Relaxed structures from a DFT study of Be on Si's site in SiC (P63mc); 4H polytype

They can include metastable forms, forms that only their symmetry keeps from distorting, and reference structures, such as a clean host or a free molecule. Many lattices were held, and may come from another functional. Learned potentials proposed many of the starting structures, and made any amorphous part.

A supercell with the defect (1 Be, 48 C and 47 Si atoms, charge -2), relaxed in r2SCAN:
96
Lattice="9.2337 5.3311 0 -9.2337 5.3311 0 0 5.3311 10.0772" pbc="T T T"
Si -4.613 2.669 0.006
Si -1.533 2.662 0.049
Si 1.533 2.662 0.049
Si 4.613 2.669 0.006
Si -6.163 5.335 0.007
Si -3.078 5.328 0.005
Si 0 5.323 0.006
Si 3.078 5.328 0.005
Si 6.162 5.335 0.006
Si -1.535 7.998 0.004
Si 1.535 7.998 0.005
Si 0 10.667 0.048
C -1.553 2.672 1.889
C 1.553 2.673 1.889
C -6.159 5.332 1.892
C -3.08 5.335 1.894
C 0 5.327 1.891
C 3.081 5.335 1.894
C 6.158 5.331 1.892
C -4.613 7.995 1.895
C -1.542 7.991 1.894
C 1.542 7.992 1.894
C 4.612 7.994 1.894
C -0.001 10.646 1.889
Be 0 1.776 2.523
Si -4.62 4.444 2.514
Si -1.534 4.4 2.508
Si 1.536 4.4 2.508
Si 4.622 4.443 2.515
Si -6.194 7.124 2.508
Si -3.077 7.107 2.516
Si 0.001 7.102 2.514
Si 3.078 7.107 2.516
Si 6.195 7.124 2.508
Si -1.505 9.796 2.508
Si 1.505 9.797 2.508
C -1.538 4.44 4.413
C 1.54 4.44 4.413
C -6.156 7.108 4.413
C -3.077 7.107 4.416
C 0.001 7.107 4.414
C 3.079 7.107 4.416
C 6.158 7.108 4.412
C -4.616 9.773 4.415
C -1.537 9.773 4.413
C 1.539 9.773 4.413
C 4.618 9.773 4.414
C 0.001 12.438 4.436
Si -3.071 5.327 5.033
Si 0.001 5.325 5.031
Si 3.072 5.327 5.034
Si -7.728 7.978 5.016
Si -4.623 7.994 5.032
Si -1.537 8.004 5.034
Si 1.538 8.004 5.034
Si 4.625 7.994 5.032
Si 7.729 7.977 5.016
Si -3.072 10.666 5.028
Si 0 10.701 5.017
Si 3.073 10.666 5.028
C 0 5.331 6.925
C -4.617 7.998 6.925
C -1.539 7.996 6.926
C 1.538 7.996 6.926
C 4.616 7.997 6.925
C -6.156 10.663 6.927
C -3.078 10.663 6.923
C -0.001 10.654 6.93
C 3.077 10.663 6.923
C 6.155 10.663 6.927
C -1.546 13.331 6.928
C 1.545 13.331 6.928
Si -1.537 6.221 7.567
Si 1.535 6.221 7.567
Si -6.16 8.885 7.559
Si -3.078 8.887 7.56
Si -0.001 8.887 7.568
Si 3.076 8.887 7.56
Si 6.158 8.885 7.559
Si -4.617 11.552 7.557
Si -1.536 11.554 7.555
Si 1.533 11.554 7.555
Si 4.615 11.552 7.557
Si -0.001 14.213 7.558
C -3.078 8.887 9.447
C 3.077 8.887 9.447
C -0.001 14.217 9.447
C -1.538 6.221 9.455
C 1.536 6.222 9.456
C -6.156 8.888 9.455
C -0.001 8.882 9.458
C 6.154 8.887 9.455
C -4.618 11.553 9.453
C -1.54 11.551 9.454
C 1.539 11.551 9.454
C 4.617 11.554 9.453

A supercell with the defect (1 Be, 48 C and 47 Si atoms, charge -2), relaxed in HSE06:
96
Lattice="9.2337 5.3311 0 -9.2337 5.3311 0 0 5.3311 10.0772" pbc="T T T"
Si -4.613 2.669 0.005
Si -1.533 2.662 0.048
Si 1.533 2.662 0.049
Si 4.613 2.669 0.006
Si -6.162 5.335 0.006
Si -3.077 5.328 0.005
Si 0 5.323 0.005
Si 3.078 5.328 0.005
Si 6.162 5.335 0.006
Si -1.535 7.998 0.004
Si 1.535 7.999 0.004
Si 0 10.668 0.047
C -1.552 2.671 1.889
C 1.552 2.672 1.889
C -6.158 5.332 1.892
C -3.079 5.334 1.894
C 0 5.327 1.892
C 3.08 5.335 1.894
C 6.158 5.331 1.892
C -4.613 7.994 1.895
C -1.542 7.991 1.894
C 1.542 7.992 1.895
C 4.612 7.994 1.895
C -0.001 10.647 1.889
Be 0 1.776 2.523
Si -4.619 4.443 2.515
Si -1.533 4.4 2.508
Si 1.535 4.401 2.508
Si 4.621 4.443 2.515
Si -6.194 7.124 2.508
Si -3.077 7.107 2.516
Si 0.001 7.102 2.514
Si 3.078 7.107 2.516
Si 6.195 7.123 2.508
Si -1.505 9.797 2.508
Si 1.506 9.797 2.508
C -1.538 4.44 4.414
C 1.54 4.44 4.414
C -6.156 7.108 4.413
C -3.077 7.107 4.416
C 0.001 7.107 4.414
C 3.079 7.107 4.417
C 6.158 7.108 4.413
C -4.616 9.773 4.415
C -1.537 9.773 4.413
C 1.539 9.773 4.414
C 4.618 9.773 4.415
C 0.001 12.438 4.435
Si -3.071 5.327 5.033
Si 0.001 5.325 5.031
Si 3.072 5.327 5.033
Si -7.727 7.978 5.015
Si -4.623 7.994 5.032
Si -1.537 8.004 5.034
Si 1.538 8.004 5.034
Si 4.624 7.994 5.032
Si 7.729 7.977 5.015
Si -3.072 10.666 5.028
Si 0 10.7 5.017
Si 3.073 10.666 5.028
C 0 5.331 6.925
C -4.617 7.998 6.925
C -1.539 7.996 6.926
C 1.538 7.996 6.926
C 4.616 7.998 6.925
C -6.156 10.663 6.927
C -3.078 10.663 6.924
C -0.001 10.654 6.93
C 3.077 10.663 6.924
C 6.155 10.663 6.927
C -1.546 13.331 6.928
C 1.545 13.331 6.928
Si -1.537 6.221 7.566
Si 1.535 6.221 7.567
Si -6.16 8.885 7.559
Si -3.077 8.887 7.56
Si -0.001 8.887 7.568
Si 3.075 8.887 7.56
Si 6.158 8.885 7.559
Si -4.617 11.552 7.558
Si -1.535 11.554 7.555
Si 1.533 11.554 7.555
Si 4.615 11.552 7.557
Si -0.001 14.213 7.557
C -3.078 8.887 9.447
C 3.076 8.887 9.447
C -0.001 14.218 9.447
C -1.538 6.221 9.455
C 1.536 6.222 9.456
C -6.155 8.888 9.456
C -0.001 8.882 9.457
C 6.154 8.888 9.455
C -4.618 11.554 9.453
C -1.54 11.551 9.454
C 1.539 11.551 9.454
C 4.616 11.554 9.453

A supercell with the defect (1 Be, 48 C and 47 Si atoms, charge -2), relaxed in PBEsol:
96
Lattice="9.2337 5.3311 0 -9.2337 5.3311 0 0 5.3311 10.0772" pbc="T T T"
Si -4.612 2.669 0.006
Si -1.532 2.661 0.049
Si 1.532 2.661 0.05
Si 4.612 2.669 0.006
Si -6.162 5.335 0.007
Si -3.077 5.327 0.005
Si 0 5.323 0.005
Si 3.077 5.327 0.005
Si 6.162 5.335 0.006
Si -1.535 7.999 0.004
Si 1.535 7.999 0.004
Si 0 10.669 0.048
C -1.544 2.666 1.893
C 1.543 2.667 1.894
C -6.158 5.331 1.893
C -3.078 5.333 1.895
C 0 5.328 1.892
C 3.079 5.334 1.895
C 6.157 5.33 1.893
C -4.615 7.993 1.896
C -1.542 7.993 1.895
C 1.542 7.994 1.895
C 4.614 7.993 1.895
C -0.001 10.657 1.893
Be 0.001 1.776 2.523
Si -4.619 4.443 2.515
Si -1.532 4.399 2.509
Si 1.534 4.4 2.509
Si 4.62 4.443 2.515
Si -6.194 7.123 2.509
Si -3.077 7.106 2.517
Si 0.001 7.103 2.515
Si 3.078 7.107 2.517
Si 6.196 7.122 2.509
Si -1.506 9.797 2.509
Si 1.506 9.798 2.509
C -1.537 4.44 4.413
C 1.541 4.441 4.413
C -6.156 7.108 4.413
C -3.077 7.107 4.416
C 0.001 7.107 4.414
C 3.079 7.107 4.416
C 6.158 7.108 4.412
C -4.616 9.773 4.415
C -1.536 9.773 4.413
C 1.539 9.773 4.413
C 4.618 9.773 4.415
C 0.002 12.438 4.424
Si -3.071 5.327 5.034
Si 0.001 5.326 5.031
Si 3.072 5.328 5.034
Si -7.727 7.978 5.014
Si -4.623 7.994 5.032
Si -1.537 8.004 5.034
Si 1.538 8.004 5.034
Si 4.624 7.994 5.032
Si 7.729 7.978 5.014
Si -3.071 10.666 5.028
Si 0.001 10.701 5.015
Si 3.073 10.666 5.028
C -0.001 5.331 6.924
C -4.617 7.998 6.925
C -1.539 7.996 6.926
C 1.538 7.996 6.926
C 4.616 7.998 6.925
C -6.156 10.663 6.927
C -3.078 10.663 6.923
C -0.001 10.654 6.927
C 3.077 10.663 6.923
C 6.155 10.663 6.927
C -1.546 13.331 6.925
C 1.545 13.332 6.926
Si -1.537 6.221 7.566
Si 1.535 6.222 7.567
Si -6.16 8.886 7.559
Si -3.077 8.887 7.56
Si -0.001 8.887 7.567
Si 3.075 8.887 7.56
Si 6.158 8.885 7.559
Si -4.617 11.552 7.558
Si -1.535 11.555 7.554
Si 1.533 11.555 7.554
Si 4.615 11.552 7.558
Si -0.001 14.213 7.557
C -3.076 8.886 9.448
C 3.075 8.886 9.448
C -0.001 14.219 9.447
C -1.538 6.221 9.455
C 1.536 6.222 9.456
C -6.155 8.888 9.456
C -0.001 8.882 9.457
C 6.153 8.887 9.455
C -4.618 11.553 9.454
C -1.54 11.551 9.453
C 1.539 11.552 9.453
C 4.616 11.553 9.454

A supercell with the defect (1 Be, 48 C and 47 Si atoms, charge -2), relaxed in RPBE:
96
Lattice="9.2337 5.3311 0 -9.2337 5.3311 0 0 5.3311 10.0772" pbc="T T T"
Si -4.612 2.669 0.006
Si -1.532 2.661 0.05
Si 4.613 2.669 0.006
Si -6.163 5.335 0.007
Si -3.077 5.327 0.005
Si 0 5.323 0.005
Si 3.077 5.327 0.005
Si 6.162 5.335 0.006
Si -1.535 7.999 0.004
Si 1.535 7.999 0.004
Si 0 10.669 0.049
Si 1.532 2.661 0.05
C -1.542 2.665 1.894
C 1.541 2.666 1.894
C -6.158 5.331 1.893
C -3.078 5.333 1.895
C 0 5.328 1.892
C 3.078 5.334 1.895
C 6.157 5.331 1.893
C -4.615 7.993 1.896
C -1.542 7.993 1.895
C 1.542 7.994 1.895
C 4.614 7.993 1.895
C -0.001 10.659 1.893
Be 0.001 1.776 2.523
Si -4.619 4.443 2.515
Si -1.532 4.399 2.508
Si 1.534 4.399 2.509
Si 4.62 4.443 2.515
Si -6.195 7.123 2.509
Si -3.077 7.106 2.517
Si 0.001 7.103 2.515
Si 3.078 7.107 2.517
Si 6.196 7.123 2.509
Si -1.505 9.798 2.508
Si 1.505 9.799 2.509
C -1.538 4.44 4.413
C 1.54 4.441 4.413
C -6.156 7.108 4.413
C -3.077 7.107 4.416
C 0.001 7.107 4.414
C 3.079 7.107 4.416
C 6.158 7.108 4.412
C -4.616 9.773 4.415
C -1.536 9.773 4.413
C 1.538 9.773 4.413
C 4.618 9.773 4.414
C 0.002 12.438 4.421
Si -3.071 5.327 5.033
Si 0.001 5.325 5.031
Si 3.072 5.327 5.034
Si -7.728 7.978 5.014
Si -4.623 7.994 5.032
Si -1.537 8.004 5.034
Si 1.538 8.004 5.034
Si 4.624 7.994 5.032
Si 7.73 7.977 5.014
Si -3.071 10.666 5.028
Si 0 10.701 5.015
Si 3.072 10.666 5.028
C -0.001 5.331 6.925
C -4.617 7.998 6.925
C -1.539 7.996 6.926
C 1.538 7.996 6.926
C 4.616 7.998 6.925
C -6.156 10.663 6.927
C -3.078 10.663 6.923
C -0.001 10.655 6.927
C 3.077 10.663 6.924
C 6.155 10.663 6.927
C -1.545 13.331 6.925
C 1.544 13.331 6.926
Si -1.537 6.221 7.567
Si 1.535 6.222 7.567
Si -6.16 8.885 7.559
Si -3.077 8.887 7.56
Si -0.001 8.887 7.567
Si 3.075 8.887 7.561
Si 6.158 8.885 7.559
Si -4.617 11.552 7.558
Si -1.535 11.555 7.554
Si 1.533 11.555 7.554
Si 4.615 11.552 7.558
Si -0.001 14.213 7.557
C -3.076 8.886 9.448
C 3.075 8.886 9.448
C -0.001 14.22 9.447
C -1.538 6.222 9.455
C 1.536 6.222 9.456
C -6.155 8.888 9.455
C -0.001 8.882 9.457
C 6.153 8.887 9.455
C -4.618 11.553 9.454
C -1.54 11.551 9.453
C 1.539 11.551 9.453
C 4.616 11.553 9.453
